Computed values

the gas-phase dissociative electron attachment e⁻ + GeMe2(NH2) → GeMe2⁻ + NH2 by r2SCAN-D4//ωB97X-D3(BJ) (remark: not checked against measurements) -> thermochemical threshold at 0 K 1.90 eV